DFT results

In2BrCl (Pm, No. 6); RPA@r2SCAN (remark: doubtful: it includes the strain energy of another functional's geometry); excess enthalpy over a mechanical mixture of Cmcm InCl and Cmcm InBr 6.422 meV atom⁻¹